Relaxed structures from a DFT study of Zn on Al's site next to Zn on Al's site in Al2O3 (R-3c)

They can include metastable forms and reference structures, such as a clean host or a free molecule. Learned potentials proposed many of the starting structures, and made any amorphous part.

A periodic cell (Al74O114Zn2, net moment 2 μB), relaxed in DD-r2SCAN (32.2% exact exchange):
190
Lattice="4.7188 10.8976 -4.2966 7.0782 -9.5354 -4.2966 -11.797 -1.3622 -4.2966" pbc="T T T"
O -0.728 -1.477 -11.797
O 1.635 0.111 -11.81
O -0.912 1.361 -11.813
Al -0.004 -0.001 -10.974
Al -0.001 -2.727 -10.492
Al -2.364 1.361 -10.498
Al 2.362 1.363 -10.508
O -1.639 -5.34 -9.67
O -3.805 -4.084 -9.665
O 0.909 -4.09 -9.661
O -1.636 -2.832 -9.66
O 3.078 -2.833 -9.671
O -3.996 -1.254 -9.677
O 5.439 -1.251 -9.672
O 0.722 -1.249 -9.66
O -1.443 0.006 -9.657
O 3.27 0.001 -9.669
O -3.998 1.253 -9.669
O 0.723 1.251 -9.672
O 5.442 1.251 -9.677
O -1.629 2.831 -9.663
O 3.086 2.839 -9.685
O -3.801 4.072 -9.663
O 0.917 4.096 -9.688
O -1.638 5.338 -9.67
Al 0.021 2.733 -8.866
Al -4.714 -5.449 -8.831
Al -0.005 -5.45 -8.829
Al -2.365 -1.358 -8.831
Al 2.36 -1.364 -8.831
Al 7.075 -1.36 -8.829
Al -4.721 2.714 -8.824
Al 4.723 2.727 -8.847
Al -2.351 6.807 -8.821
Al -4.72 -8.172 -8.355
Al -2.355 -4.086 -8.357
Al 2.354 -4.087 -8.354
Al -4.729 -0.008 -8.361
Al 0 0.001 -8.351
Al 4.724 -0.004 -8.366
Al -2.369 4.09 -8.365
Al 2.368 4.102 -8.37
Al 9.432 -0.003 -8.339
Al -4.741 8.164 -8.319
O 4.017 1.481 -7.55
O 1.441 2.748 -7.568
O -0.918 -9.542 -7.529
O -3.083 -8.287 -7.526
O -5.439 -6.703 -7.514
O -0.724 -6.704 -7.526
O 1.444 -5.451 -7.52
O -3.27 -5.446 -7.525
O -5.438 -4.205 -7.519
O -0.721 -4.196 -7.515
O 3.988 -4.194 -7.519
O -3.074 -2.618 -7.516
O 1.64 -2.613 -7.53
O 6.353 -2.611 -7.523
O -5.597 -1.394 -7.529
O -0.908 -1.353 -7.5
O 3.808 -1.369 -7.536
O 8.518 -1.36 -7.512
O -3.097 -0.112 -7.546
O 1.629 -0.09 -7.506
O 6.353 -0.11 -7.524
O -5.429 1.479 -7.519
O -0.717 1.481 -7.493
O 8.714 1.473 -7.508
O -3.27 2.731 -7.519
O 6.171 2.725 -7.524
O -5.446 3.975 -7.517
O -0.729 4.015 -7.543
O 4.009 3.988 -7.546
O 8.716 3.975 -7.513
O -7.801 5.552 -7.511
O -3.082 5.559 -7.516
O 1.637 5.569 -7.525
O -5.637 6.801 -7.498
O -0.919 6.825 -7.523
O -3.091 8.067 -7.522
Al -7.071 -6.814 -6.686
Al -2.359 -6.809 -6.694
Al 2.359 -6.811 -6.682
Al -4.712 -2.737 -6.686
Al 0.013 -2.728 -6.67
Al 4.722 -2.727 -6.686
Al 9.435 -2.721 -6.682
Al -7.057 1.369 -6.672
Al -2.398 1.356 -6.677
Al 2.413 1.39 -6.715
Al 7.077 1.36 -6.683
Al -4.72 5.445 -6.676
Al 4.713 5.447 -6.685
Al 0.003 5.492 -6.687
Al -2.356 9.536 -6.688
Al -0.071 2.84 -6.286
Al 2.36 -9.534 -6.206
Al 0.002 -5.453 -6.207
Al -4.719 -5.445 -6.213
Al 4.715 -5.447 -6.203
Al -7.041 -1.357 -6.212
Al -2.382 -1.37 -6.217
Al 2.385 -1.369 -6.212
Al 7.077 -1.363 -6.207
Al -9.451 2.728 -6.218
Al -4.727 2.737 -6.203
Al 4.732 2.735 -6.225
Al -2.368 6.813 -6.203
Al 2.364 6.813 -6.204
Al 7.074 6.767 -6.202
O 0.866 1.442 -5.535
O 3.065 2.673 -5.468
O 3.084 -8.063 -5.365
O 0.918 -6.813 -5.377
O 5.628 -6.804 -5.353
O -1.638 -5.553 -5.377
O 3.083 -5.562 -5.366
O 7.796 -5.56 -5.359
O -3.993 -3.976 -5.372
O 0.724 -4.003 -5.361
O 5.448 -3.98 -5.37
O -6.169 -2.731 -5.369
O -1.438 -2.707 -5.358
O 3.289 -2.74 -5.374
O 0.8 -1.562 -5.358
O -8.722 -1.481 -5.396
O -4.009 -1.479 -5.37
O 5.444 -1.477 -5.375
O -1.795 0.132 -5.408
O 3.107 0.097 -5.428
O -8.531 1.352 -5.389
O -3.842 1.393 -5.36
O 5.633 1.364 -5.381
O -6.365 2.618 -5.373
O -1.644 2.634 -5.374
O -4.001 4.205 -5.37
O 0.708 4.218 -5.391
O 5.442 4.196 -5.372
O -1.451 5.457 -5.373
O 3.271 5.451 -5.373
O 0.719 6.71 -5.377
O 5.44 6.691 -5.363
O 0.906 9.534 -5.365
O -8.71 -4.016 -5.345
O -6.341 0.112 -5.343
O 3.068 8.271 -5.343
Zn -0.088 -0.035 -4.638
Al 2.346 4.086 -4.551
Al 4.713 -8.17 -4.523
Al -2.353 -4.077 -4.534
Al 2.363 -4.092 -4.536
Al -9.439 -0.002 -4.538
Al -4.71 0.007 -4.528
Al 4.714 -0.002 -4.543
Al -2.368 4.095 -4.526
Al 4.709 8.157 -4.519
Al 2.361 -6.814 -4.06
Al -4.718 -2.714 -4.065
Al 4.726 -2.733 -4.066
Al -7.073 1.357 -4.058
Al 4.711 5.439 -4.058
Al -0.005 5.453 -4.056
Al 0.012 -2.725 -4.041
Al -2.356 1.364 -4.049
Zn 2.446 1.397 -3.954
O 1.64 -5.348 -3.215
O -0.913 -4.089 -3.219
O 3.809 -4.095 -3.22
O 1.65 -2.857 -3.201
O -3.084 -2.834 -3.221
O -5.44 -1.253 -3.22
O 4.003 -1.272 -3.218
O -3.275 -0.002 -3.212
O 4.153 1.23 -3.184
O -5.443 1.254 -3.212
O -0.749 1.265 -3.164
O -3.086 2.839 -3.218
O 1.558 2.924 -3.235
O -0.93 4.102 -3.218
O 3.796 4.069 -3.234
O 1.634 5.365 -3.231
O -0.706 -1.311 -3.124
O 1.492 -0.08 -3.057
Al -2.374 -1.374 -2.368
Al -0.027 2.731 -2.38
Al 2.43 -1.478 -2.307
Al -0.055 -0.028 -1.878
O 0.729 1.452 -1.086
O 0.918 -1.386 -1.024
O -1.659 -0.119 -1.042

A periodic cell (Al74O114Zn2, charge -1, net moment 1 μB), relaxed in DD-r2SCAN (32.2% exact exchange):
190
Lattice="4.7188 10.8976 -4.2966 7.0782 -9.5354 -4.2966 -11.797 -1.3622 -4.2966" pbc="T T T"
O -0.724 -1.471 -11.812
O 1.634 0.107 -11.819
O -0.919 1.361 -11.814
Al -0.001 -0.001 -10.975
Al -0.003 -2.722 -10.496
Al -2.359 1.365 -10.499
Al 2.366 1.361 -10.507
O -3.804 -4.093 -9.673
O 0.928 -4.075 -9.66
O -1.637 -2.789 -9.671
O 3.085 -2.832 -9.669
O 5.441 -1.252 -9.672
O -3.989 -1.25 -9.672
O 0.726 -1.247 -9.668
O -1.441 0.01 -9.667
O 3.273 -0.002 -9.67
O -3.988 1.252 -9.665
O 0.725 1.256 -9.678
O 5.442 1.251 -9.667
O -1.637 2.838 -9.668
O 3.082 2.838 -9.68
O -3.803 4.086 -9.666
O 0.914 4.087 -9.677
O -1.639 5.341 -9.664
O -1.569 -5.2 -9.63
Al -4.736 -5.439 -8.829
Al 0.021 -5.439 -8.822
Al 2.361 -1.356 -8.829
Al 7.075 -1.364 -8.832
Al -2.355 -1.347 -8.83
Al -4.715 2.72 -8.831
Al 0.005 2.725 -8.834
Al 4.715 2.724 -8.833
Al -2.359 6.811 -8.83
Al -2.337 -4.069 -8.356
Al 2.359 -4.076 -8.357
Al -4.718 -0.006 -8.351
Al 9.438 -0.005 -8.352
Al -2.358 4.089 -8.354
Al 2.361 4.082 -8.358
Al -4.724 8.163 -8.354
Al -4.732 -8.17 -8.334
Al 0.01 0.008 -8.349
Al 4.713 0.006 -8.35
O 4.01 3.995 -7.552
O -0.911 -9.551 -7.504
O -3.079 -8.283 -7.532
O -5.457 -6.702 -7.498
O -0.724 -6.704 -7.538
O -3.271 -5.453 -7.536
O 1.448 -5.446 -7.52
O -5.442 -4.203 -7.52
O -0.708 -4.182 -7.492
O 3.982 -4.191 -7.517
O -3.068 -2.614 -7.516
O 1.637 -2.609 -7.519
O 6.352 -2.615 -7.525
O -5.584 -1.397 -7.529
O -0.908 -1.351 -7.513
O 3.812 -1.378 -7.544
O 8.523 -1.361 -7.52
O -3.077 -0.108 -7.518
O 1.64 -0.103 -7.523
O 6.355 -0.111 -7.521
O -5.418 1.478 -7.517
O -0.735 1.48 -7.537
O 3.999 1.483 -7.534
O 8.712 1.47 -7.518
O -3.267 2.73 -7.518
O 1.439 2.725 -7.536
O 6.169 2.725 -7.525
O -5.438 3.978 -7.52
O -0.725 3.984 -7.525
O 8.706 3.974 -7.512
O -7.793 5.558 -7.523
O -3.083 5.558 -7.517
O 1.638 5.559 -7.529
O -5.631 6.808 -7.509
O -0.916 6.809 -7.524
O -3.083 8.059 -7.52
Al -7.087 -6.811 -6.676
Al -2.355 -6.81 -6.691
Al 2.349 -6.815 -6.683
Al -4.701 -2.735 -6.685
Al 0.006 -2.713 -6.672
Al 4.719 -2.718 -6.684
Al 9.441 -2.738 -6.69
Al -7.073 1.37 -6.691
Al -2.356 1.365 -6.683
Al 7.075 1.362 -6.679
Al -4.719 5.449 -6.679
Al 0.003 5.452 -6.686
Al 4.719 5.454 -6.692
Al -2.357 9.529 -6.677
Al 2.366 1.376 -6.623
Al 2.352 -9.536 -6.206
Al -4.722 -5.455 -6.21
Al -0.002 -5.439 -6.207
Al 4.686 -5.433 -6.206
Al -7.049 -1.356 -6.207
Al -2.351 -1.358 -6.204
Al 2.365 -1.358 -6.216
Al 7.086 -1.364 -6.209
Al -4.717 2.722 -6.21
Al -0.004 2.733 -6.22
Al 4.719 2.734 -6.216
Al -2.36 6.811 -6.207
Al 2.356 6.817 -6.214
Al 7.076 6.805 -6.206
Zn -9.427 2.768 -6.037
O 3.07 -8.066 -5.367
O 0.909 -6.81 -5.38
O 5.569 -6.823 -5.363
O -1.639 -5.557 -5.382
O 3.067 -5.557 -5.369
O -8.714 -3.989 -5.367
O -3.992 -3.984 -5.377
O 0.725 -3.974 -5.364
O 5.422 -3.972 -5.367
O -6.156 -2.731 -5.369
O -1.445 -2.722 -5.37
O 3.268 -2.727 -5.373
O -8.713 -1.494 -5.375
O -3.981 -1.481 -5.362
O 0.723 -1.472 -5.37
O 5.452 -1.479 -5.374
O -1.638 0.115 -5.366
O 3.143 0.07 -5.449
O -8.464 1.244 -5.373
O -3.8 1.364 -5.368
O 0.858 1.368 -5.412
O 5.647 1.368 -5.379
O -6.358 2.617 -5.379
O -1.643 2.623 -5.375
O 3.088 2.683 -5.449
O -3.999 4.197 -5.371
O 0.719 4.208 -5.386
O 5.463 4.205 -5.393
O -1.452 5.451 -5.372
O 3.289 5.471 -5.396
O 0.712 6.714 -5.394
O 5.447 6.701 -5.37
O 3.076 8.281 -5.365
O 0.91 9.537 -5.369
O 7.661 -5.582 -5.348
O -6.305 0.093 -5.347
Al 2.389 4.118 -4.553
Al 4.698 -8.187 -4.526
Al -2.356 -4.087 -4.539
Al 2.353 -4.082 -4.53
Al -9.44 -0.025 -4.54
Al -4.701 -0.006 -4.527
Al 0.015 0.013 -4.527
Al 4.725 0.003 -4.543
Al -2.366 4.089 -4.534
Al 4.714 8.161 -4.524
Al 2.353 -6.81 -4.059
Al -4.72 -2.727 -4.061
Al -0.004 -2.713 -4.054
Al 4.712 -2.72 -4.061
Al -7.074 1.335 -4.07
Al -2.362 1.365 -4.063
Al -0.002 5.447 -4.066
Al 4.726 5.439 -4.068
Zn 2.417 1.296 -3.945
O 1.455 2.884 -3.322
O 3.829 4.045 -3.302
O 1.634 5.383 -3.295
O 1.638 -5.339 -3.225
O -0.914 -4.081 -3.231
O 3.803 -4.088 -3.221
O -3.088 -2.839 -3.224
O 1.633 -2.849 -3.215
O -5.435 -1.261 -3.213
O -0.765 -1.267 -3.221
O 3.995 -1.258 -3.224
O 1.36 -0.112 -3.179
O -3.277 0.004 -3.218
O 4.159 1.224 -3.193
O -5.443 1.251 -3.217
O -0.74 1.258 -3.213
O -3.098 2.836 -3.225
O -0.951 4.097 -3.22
Al -2.374 -1.365 -2.383
Al 2.36 -1.381 -2.377
Al -0.109 2.731 -2.322
Al -0.006 -0.028 -1.906
O -1.644 -0.115 -1.067
O 0.71 1.472 -1.083
O 0.905 -1.383 -1.044

A periodic cell (Al74O114Zn2, net moment 2 μB), relaxed in r2SCAN:
190
Lattice="4.7594 10.9914 -4.332 7.1392 -9.6175 -4.332 -11.8986 -1.3739 -4.332" pbc="T T T"
O -0.733 -1.488 -11.9
O 1.649 0.113 -11.909
O -0.921 1.375 -11.908
Al -0.002 -0.001 -11.069
Al 0.001 -2.75 -10.583
Al -2.38 1.375 -10.584
Al 2.38 1.374 -10.59
O 3.108 -2.86 -9.753
O -4.03 -1.264 -9.752
O 5.487 -1.262 -9.75
O 3.3 -0.001 -9.75
O 5.487 1.261 -9.753
O 3.111 2.862 -9.759
O 0.922 4.128 -9.758
O -1.651 -5.381 -9.745
O -3.838 -4.118 -9.743
O 0.92 -4.126 -9.746
O -1.65 -2.857 -9.741
O 0.727 -1.263 -9.746
O -1.457 0.003 -9.741
O -4.03 1.264 -9.748
O 0.729 1.261 -9.749
O -1.646 2.858 -9.742
O -3.835 4.117 -9.744
O -1.652 5.385 -9.745
Al -4.761 -5.491 -8.9
Al -0.001 -5.496 -8.905
Al -2.383 -1.369 -8.906
Al 2.378 -1.377 -8.914
Al 7.136 -1.371 -8.904
Al -4.758 2.745 -8.904
Al 4.758 2.746 -8.916
Al 0.013 2.752 -8.918
Al -2.381 6.868 -8.903
Al -4.759 -8.241 -8.413
Al -2.38 -4.122 -8.422
Al 2.381 -4.127 -8.427
Al -4.764 -0.001 -8.426
Al 0.003 -0.001 -8.419
Al 4.76 0 -8.428
Al 9.519 0.001 -8.411
Al -2.38 4.123 -8.424
Al 2.384 4.129 -8.431
Al -4.774 8.239 -8.408
O -0.924 -9.621 -7.586
O -3.108 -8.355 -7.581
O -5.489 -6.758 -7.574
O -0.731 -6.761 -7.586
O -3.301 -5.492 -7.581
O 1.457 -5.5 -7.584
O -5.49 -4.236 -7.579
O -0.73 -4.237 -7.582
O 4.027 -4.232 -7.582
O -3.107 -2.639 -7.579
O 1.654 -2.646 -7.599
O 6.411 -2.634 -7.582
O -5.663 -1.388 -7.586
O -0.92 -1.371 -7.57
O 3.844 -1.385 -7.596
O 8.594 -1.369 -7.576
O -3.117 -0.112 -7.597
O 1.65 -0.114 -7.581
O 6.408 -0.111 -7.583
O -5.48 1.491 -7.581
O -0.728 1.486 -7.573
O 4.038 1.49 -7.6
O 8.79 1.486 -7.574
O 6.223 2.746 -7.584
O -3.299 2.752 -7.58
O 1.458 2.763 -7.617
O -5.489 4.01 -7.58
O -0.73 4.023 -7.586
O 4.041 4.02 -7.6
O 8.79 4.01 -7.577
O -7.867 5.604 -7.575
O -3.109 5.606 -7.582
O 1.65 5.611 -7.584
O -5.683 6.863 -7.569
O -0.926 6.874 -7.583
O -3.114 8.133 -7.585
Al -7.137 -6.87 -6.739
Al -2.382 -6.868 -6.744
Al 2.38 -6.87 -6.74
Al -4.759 -2.755 -6.739
Al 0.004 -2.76 -6.747
Al 4.766 -2.753 -6.74
Al 9.519 -2.738 -6.737
Al -7.125 1.388 -6.731
Al -2.395 1.373 -6.742
Al 2.393 1.39 -6.745
Al 7.141 1.371 -6.74
Al -4.759 5.494 -6.739
Al 0 5.514 -6.741
Al 4.758 5.495 -6.74
Al -2.381 9.616 -6.743
Al 2.376 -9.615 -6.255
Al -4.761 -5.495 -6.256
Al -0.001 -5.506 -6.258
Al 4.752 -5.491 -6.255
Al -7.125 -1.373 -6.253
Al -2.395 -1.388 -6.264
Al 2.4 -1.393 -6.277
Al 7.138 -1.374 -6.255
Al -4.761 2.755 -6.256
Al -0.017 2.797 -6.285
Al 4.78 2.752 -6.273
Al -2.383 6.87 -6.256
Al 2.38 6.87 -6.255
Al 7.137 6.851 -6.254
Al -9.524 2.76 -6.248
O 3.153 0.086 -5.485
O 0.941 1.45 -5.494
O 3.117 2.705 -5.493
O 3.11 -8.133 -5.412
O 0.924 -6.875 -5.419
O 5.674 -6.859 -5.399
O -1.653 -5.605 -5.419
O 3.107 -5.61 -5.413
O 7.864 -5.598 -5.396
O -8.79 -4.024 -5.409
O -4.031 -4.011 -5.415
O 0.729 -4.037 -5.41
O 5.491 -4.012 -5.413
O -6.222 -2.752 -5.415
O 3.312 -2.762 -5.42
O -1.456 -2.745 -5.41
O 0.785 -1.593 -5.432
O -8.792 -1.486 -5.422
O -4.04 -1.491 -5.414
O 5.492 -1.489 -5.415
O -6.403 0.112 -5.398
O -1.763 0.121 -5.437
O -8.6 1.371 -5.425
O -3.857 1.388 -5.409
O 5.686 1.375 -5.421
O -6.413 2.639 -5.416
O -1.65 2.641 -5.413
O -4.03 4.236 -5.415
O 5.494 4.234 -5.417
O 0.725 4.254 -5.422
O -1.461 5.5 -5.415
O 3.303 5.502 -5.415
O 0.725 6.766 -5.419
O 5.488 6.754 -5.411
O 3.097 8.345 -5.394
O 0.915 9.619 -5.411
Al 4.758 -8.244 -4.567
Al -2.38 -4.119 -4.572
Al 2.381 -4.127 -4.573
Al -9.523 0.001 -4.576
Al -4.756 0.001 -4.569
Zn -0.012 -0.016 -4.646
Al 4.758 0 -4.578
Al -2.38 4.123 -4.57
Al 2.377 4.128 -4.581
Al 4.754 8.236 -4.564
Al 2.382 -6.873 -4.091
Al 0.002 -2.755 -4.082
Al -4.762 -2.745 -4.091
Al 4.758 -2.75 -4.093
Al -7.137 1.369 -4.088
Al -2.38 1.374 -4.085
Al -0.003 5.5 -4.09
Al 4.758 5.493 -4.091
Zn 2.39 1.389 -4.017
O 4.028 -1.268 -3.25
O 3.835 4.118 -3.253
O 1.65 5.411 -3.253
O 1.653 -5.393 -3.244
O -0.924 -4.128 -3.248
O 3.84 -4.126 -3.248
O -3.115 -2.861 -3.246
O 1.654 -2.881 -3.241
O -5.49 -1.265 -3.247
O -0.738 -1.331 -3.17
O 1.438 -0.077 -3.169
O -3.307 -0.001 -3.242
O -5.49 1.264 -3.243
O -0.774 1.288 -3.178
O 4.141 1.253 -3.226
O -3.113 2.862 -3.247
O 1.593 2.967 -3.231
O -0.933 4.136 -3.243
Al -2.402 -1.379 -2.39
Al 2.396 -1.423 -2.378
Al -0.021 2.766 -2.386
Al -0.015 -0.016 -1.918
O -1.659 -0.117 -1.063
O 0.729 1.487 -1.082
O 0.921 -1.389 -1.046

A periodic cell (Al74O114Zn2, charge -1, net moment 1 μB), relaxed in r2SCAN:
190
Lattice="4.7594 10.9914 -4.332 7.1392 -9.6175 -4.332 -11.8986 -1.3739 -4.332" pbc="T T T"
O -0.731 -1.484 -11.909
O 1.649 0.108 -11.914
O -0.927 1.373 -11.912
Al -0.001 0 -11.07
Al 0 -2.747 -10.585
Al -2.379 1.376 -10.587
Al 2.385 1.372 -10.592
O -4.025 -1.262 -9.751
O 0.73 1.263 -9.757
O 3.108 2.861 -9.758
O 0.921 4.121 -9.754
O -1.602 -5.28 -9.72
O -3.839 -4.125 -9.749
O 0.931 -4.115 -9.742
O 3.11 -2.857 -9.747
O -1.649 -2.831 -9.749
O 0.73 -1.261 -9.748
O 5.487 -1.264 -9.748
O -1.456 0.004 -9.748
O 3.301 -0.003 -9.747
O -4.022 1.261 -9.746
O 5.489 1.26 -9.745
O -1.653 2.861 -9.747
O -3.836 4.122 -9.747
O -1.655 5.388 -9.74
Al -4.782 -5.484 -8.898
Al 0.019 -5.496 -8.899
Al -2.378 -1.365 -8.904
Al 2.379 -1.369 -8.904
Al 7.135 -1.374 -8.904
Al -4.755 2.744 -8.907
Al 0.003 2.747 -8.91
Al 4.755 2.746 -8.909
Al -2.38 6.872 -8.904
Al -4.776 -8.236 -8.414
Al -2.369 -4.114 -8.418
Al 2.379 -4.115 -8.423
Al -4.759 -0.005 -8.417
Al 0.007 0.005 -8.418
Al 4.754 0.004 -8.416
Al 9.518 -0.003 -8.42
Al -2.379 4.124 -8.421
Al 2.38 4.117 -8.426
Al -4.765 8.237 -8.421
O -0.917 -9.634 -7.562
O -3.108 -8.355 -7.592
O -5.508 -6.758 -7.553
O -0.727 -6.761 -7.594
O -3.303 -5.498 -7.59
O 1.46 -5.494 -7.581
O -5.492 -4.236 -7.58
O -0.721 -4.225 -7.563
O 4.019 -4.229 -7.579
O -3.098 -2.638 -7.578
O 1.649 -2.635 -7.581
O 6.404 -2.636 -7.585
O -5.64 -1.402 -7.587
O -0.918 -1.368 -7.577
O 3.841 -1.384 -7.595
O 8.595 -1.37 -7.579
O -3.104 -0.112 -7.58
O 1.654 -0.11 -7.588
O 6.408 -0.111 -7.581
O -5.464 1.49 -7.579
O -0.743 1.491 -7.602
O 4.031 1.491 -7.594
O 8.788 1.484 -7.581
O 1.45 2.749 -7.601
O 6.221 2.746 -7.588
O -3.294 2.752 -7.581
O -5.479 4.015 -7.586
O -0.732 4.017 -7.587
O 4.042 4.023 -7.612
O 8.781 4.009 -7.576
O -7.86 5.61 -7.584
O -3.11 5.607 -7.579
O 1.652 5.607 -7.591
O -5.679 6.868 -7.572
O -0.924 6.868 -7.584
O -3.11 8.129 -7.581
Al -2.378 -6.871 -6.75
Al -7.15 -6.87 -6.733
Al 2.375 -6.872 -6.739
Al -4.748 -2.756 -6.739
Al 9.523 -2.754 -6.743
Al 0.002 -2.743 -6.732
Al 4.757 -2.745 -6.738
Al -7.137 1.389 -6.749
Al -2.377 1.375 -6.739
Al 2.379 1.386 -6.694
Al 7.137 1.374 -6.736
Al -4.759 5.495 -6.738
Al 0.004 5.496 -6.744
Al 4.757 5.496 -6.748
Al -2.377 9.611 -6.733
Al 2.375 -9.618 -6.254
Al -4.766 -5.503 -6.256
Al -0.003 -5.492 -6.257
Al 4.745 -5.491 -6.254
Al -7.116 -1.361 -6.253
Al -2.374 -1.372 -6.253
Al 2.378 -1.374 -6.263
Al 7.14 -1.375 -6.255
Al -4.755 2.745 -6.261
Al -0.005 2.761 -6.266
Al 4.763 2.756 -6.265
Al -2.382 6.869 -6.257
Al 2.379 6.867 -6.258
Al 7.136 6.865 -6.257
Zn -9.531 2.759 -6.146
O 3.153 0.081 -5.476
O 0.86 1.36 -5.485
O 3.11 2.699 -5.498
O 3.1 -8.136 -5.412
O 0.919 -6.87 -5.422
O 5.634 -6.888 -5.416
O -1.654 -5.607 -5.424
O 3.1 -5.607 -5.414
O 7.721 -5.615 -5.374
O -8.791 -4.02 -5.412
O -4.029 -4.017 -5.419
O 0.729 -4.011 -5.412
O 5.466 -4.003 -5.41
O -6.212 -2.751 -5.412
O -1.459 -2.749 -5.416
O 3.292 -2.749 -5.416
O -8.789 -1.502 -5.418
O -4.016 -1.494 -5.406
O 0.726 -1.488 -5.415
O 5.491 -1.486 -5.415
O -6.359 0.095 -5.392
O -1.653 0.112 -5.413
O -8.521 1.27 -5.396
O -3.83 1.376 -5.413
O 5.692 1.379 -5.421
O -6.404 2.64 -5.42
O -1.656 2.644 -5.419
O -4.032 4.234 -5.416
O 0.722 4.245 -5.431
O 5.516 4.241 -5.446
O -1.467 5.498 -5.417
O 3.312 5.507 -5.435
O 0.717 6.772 -5.436
O 5.492 6.761 -5.416
O 3.102 8.351 -5.41
O 0.919 9.618 -5.413
Al 4.746 -8.253 -4.571
Al -2.378 -4.124 -4.576
Al 2.375 -4.121 -4.571
Al -9.52 -0.016 -4.579
Al -4.74 -0.005 -4.567
Al 0.01 0.01 -4.571
Al 4.756 0.013 -4.57
Al -2.386 4.123 -4.572
Al 2.399 4.125 -4.558
Al 4.754 8.236 -4.566
Al 2.375 -6.87 -4.091
Al -4.76 -2.75 -4.09
Al -0.004 -2.741 -4.086
Al 4.75 -2.74 -4.091
Al -7.132 1.348 -4.097
Al -2.376 1.377 -4.092
Al -0.012 5.494 -4.106
Al 4.77 5.492 -4.105
Zn 2.389 1.362 -3.992
O 1.651 -5.384 -3.254
O -0.922 -4.119 -3.256
O -0.765 -1.278 -3.25
O -3.12 2.86 -3.253
O 1.569 2.944 -3.261
O 3.898 4.098 -3.335
O 1.645 5.454 -3.331
O 3.834 -4.121 -3.247
O -3.113 -2.865 -3.249
O 1.647 -2.871 -3.244
O -5.481 -1.271 -3.237
O 4.028 -1.266 -3.249
O 1.378 -0.102 -3.214
O -3.302 0.002 -3.245
O 4.171 1.242 -3.22
O -5.486 1.261 -3.241
O -0.735 1.268 -3.247
O -0.949 4.132 -3.25
Al -2.391 -1.38 -2.405
Al 2.381 -1.388 -2.4
Al -0.039 2.763 -2.381
Al -0.005 -0.016 -1.92
O 0.913 -1.389 -1.058
O -1.656 -0.117 -1.078
O 0.724 1.484 -1.087
